Calculated properties

| Formula | Symmetry | Method | Remark | ΔH_mix relative to ZnO (P63mc) and ZnS (P63mc) [meV atom⁻¹] |
|---|---|---|---|---|
| Zn4S3O | P3m1 | MACE-MPA-0 (machine-learned potential) | doubtful: the cell and its end members may not have kept one structure | 93.09 |